Pb2ZrTiO6 (R3m), interstitial Pd by DD-RSH-CAM → nearest-neighbor Pd-O distance (charge state +4) 1.97 Å, nearest-neighbor Pd-O distance (charge state +3) 2.00 Å, nearest-neighbor Pd-O distance (charge state +2) 2.00 Å, nearest-neighbor Pd-O distance (charge state +1) 2.18 Å, nearest-neighbor Pd-O distance (charge state 0) 2.13 Å
ferroelectric LiTaO3 (R3c), palladium-on-tantalum substitution by DD-RSH-CAM → nearest-neighbor Pd-O distance (charge state 0) 1.94 Å, Pd displacement from the ideal lattice site, charge state 0 0.15 Å, nearest-neighbor Pd-O distance (charge state -1) 1.96 Å, Pd displacement from the ideal lattice site, charge state -1 0.11 Å, nearest-neighbor Pd-O distance (charge state -2) 1.99 Å, Pd displacement from the ideal lattice site, charge state -2 0.11 Å
cubic SrTiO3 (Pm-3m), palladium in an interstitial position by r²SCAN (remark: this charge state isn't settled) → nearest-neighbor Pd-O distance (charge state +4) 1.96 Å